Q: What does r²SCAN give for NiPt8 in I4/mmm?
A: The theoretical electronic band gap is 0.00 eV.

Q: What does r²SCAN give for Al3 Au6 La1 in #1?
A: The average Bader volume of La is 22.0 Å^3, the average Bader volume of Au is 25.2 Å^3 and the average Bader volume of Al is 7.5 Å^3.